## zircon-type YAsO4 (I41/amd)
DFT-PBEsol results
static dielectric constant κ: 9.9